First-principles data

YSc3Al2N6 in C2/m, neutral scandium vacancy (site 1 of 2), relative to the pure elements, supercell of 36 atoms | r2SCAN | formation energy 10.3 eV
LaBiO2Te in I4mm, neutral bismuth on the lanthanum site, relative to the pure elements, supercell of 25 atoms | r2SCAN | formation energy 5.8 eV
Mg5Pt3 in P-1, neutral Mg vacancy (site 2 of 3), 32-atom cell, Pt-rich | r2SCAN (remark: doubtful: it includes the strain energy of another functional's geometry) | formation energy 0.9 eV
Ti5Pt3 in P63/mcm, neutral Pt-on-Ti antisite (15-fold site), 32-atom cell, Ti-rich | PBEsol | formation energy 2.0 eV
HfGaAl2 in I4/mmm, neutral gallium on the aluminum site, relative to the pure elements, supercell of 36 atoms | r2SCAN | formation energy 0.0 eV
WTi8CrC10 in C2/m, neutral titanium vacancy (site 2 of 4), relative to the pure elements, supercell of 40 atoms | optB88-vdW (remark: doubtful: it includes the strain energy of another functional's geometry) | formation energy 8.6 eV
InAlP2 in P-4m2, neutral phosphorus on the indium site, relative to the pure elements, supercell of 32 atoms | LDA (remark: doubtful: it includes the strain energy of another functional's geometry) | formation energy 2.3 eV
Pt5CdP in P4/mmm, neutral cadmium on the phosphorus site, relative to the pure elements, supercell of 28 atoms | MACE-MPA-0 (machine-learned potential) | formation energy 3.1 eV
Mn2Al3Si2 in Cm, neutral silicon self-interstitial, relative to the pure elements, supercell of 35 atoms | MACE-MPA-0 (machine-learned potential) (remark: doubtful: a label or description may not fit the structure that was computed) | formation energy 0.9 eV
BaPd3Ga2 in P6/mmm, neutral gallium vacancy, relative to the pure elements, supercell of 36 atoms | r2SCAN+SOC (remark: doubtful: it includes the strain energy of another functional's geometry) | formation energy 1.7 eV
Hf6NbC7 in R-3m, neutral carbon vacancy (site 3 of 4), relative to the pure elements, supercell of 42 atoms | PET-OMat-S (machine-learned potential) | formation energy 1.1 eV
HgZn4Se2Te3 in Cm, neutral hydrogen interstitial defect, relative to the pure elements, supercell of 30 atoms | r2SCAN+rVV10 | formation energy 1.5 eV
RbAg3CdC6N6 in P312, neutral N vacancy, 34-atom cell, from the pure elements | HSE06 (remark: doubtful: it includes the strain energy of another functional's geometry) | formation energy 5.8 eV
GaAl3P3Sb in P3m1, neutral aluminum vacancy (next to 4 P), relative to the pure elements, supercell of 32 atoms | optB86b-vdW (remark: doubtful: it includes the strain energy of another functional's geometry) | formation energy 3.9 eV
LaCoC in P4_2/mmc, neutral hydrogen interstitial defect, relative to the pure elements, supercell of 24 atoms | PET-OMat-S (machine-learned potential) | formation energy -0.5 eV
Y2Pd4GaSn3 in P-4m2, neutral yttrium vacancy, relative to the pure elements, supercell of 30 atoms | r2SCAN | formation energy 3.6 eV
Cd8S7Se in Pmm2, neutral sulfur on the cadmium site (site 5 of 6), relative to the pure elements, supercell of 32 atoms | vdW-DF-cx (remark: doubtful: it includes the strain energy of another functional's geometry) | formation energy 2.8 eV
Ba4PtPd2 in I-42d, neutral platinum vacancy, relative to the pure elements, supercell of 28 atoms | HSE06 (remark: doubtful: it includes the strain energy of another functional's geometry) | formation energy 1.6 eV
NbW2Mo5 in I4/mmm, neutral tungsten vacancy, relative to the pure elements, supercell of 32 atoms | HSE06 (remark: doubtful: it includes the strain energy of another functional's geometry) | formation energy 4.7 eV
NiCuIn3 in P3m1, neutral copper on the nickel site, relative to the pure elements, supercell of 30 atoms | optPBE-vdW (remark: doubtful: it includes the strain energy of another functional's geometry) | formation energy 0.8 eV
HfSeTe in Cm, neutral selenium vacancy (site 3 of 3), relative to the pure elements, supercell of 27 atoms | r2SCAN+D3(BJ) | formation energy 4.1 eV
Ga2Al4As3Sb3 in Pm, neutral Al vacancy (site 3 of 4), 24-atom cell, from the pure elements | LDA (remark: doubtful: it includes the strain energy of another functional's geometry) | formation energy 2.1 eV
Mg4Co in I4/m, neutral cobalt vacancy, 60-atom simulation cell, Co-rich chemical potentials | PBEsol (remark: doubtful: the cells may be in different spin or electronic states, so their differences needn't come from the stated change) | formation energy 0.3 eV
ZrPd6Zn in P4/mmm, neutral palladium vacancy (site 2 of 2), relative to the pure elements, supercell of 32 atoms | PBEsol | formation energy 1.8 eV